{"compound": "Au2Sn", "space_group": "I4/mmm, no. 139", "method": "vdW-DF3-opt2", "remark": "doubtful: it includes the strain energy of another functional's geometry", "formation energy [eV/atom]": -0.09}
{"compound": "InGa4P5", "space_group": "Imm2, no. 44", "method": "DFT-r2SCAN", "density ρ [g/cc]": 4.284, "average nearest-neighbor distance [Å]": 2.376, "lattice parameter a [Å]": 3.913, "unit-cell edge length b [Å]": 19.61, "unit-cell parameter c [Å]": 5.544, "mean P–neighbor distance (4 nearest neighbors) [Å]": 2.401}
{"compound": "SnBi4S7", "space_group": "P-3m1, no. 164", "method": "PBE0", "calculated energy gap [eV]": 1.62}
{"compound": "ZrTaSi", "space_group": "I4/mmm, no. 139", "system": "+1.5% [001]/[100] shear strain", "method": "DFT-r2SCAN", "N(E) within ~0.2 eV of EF [states/eV per atom]": 0.472, "strain-induced change in total energy [meV atom⁻¹]": 1.171, "shear stress τ [GPa]": 1.377}